Simulation summary

Crystal  Symmetry  System  Theory  Interatomic distance of the most elongated Ga-As neighbor pair at 38.5% applied shear strain [angstrom]  Interatomic distance of the most elongated Ga-As neighbor pair at 42% applied shear strain [angstrom]  Interatomic distance of the most elongated Ga-As neighbor pair at 45.5% applied shear strain [angstrom]
GaAs  F4̄3m  shear plane (111), shear direction [112̄], remaining stresses zero  r²SCAN  2.547  2.559  2.569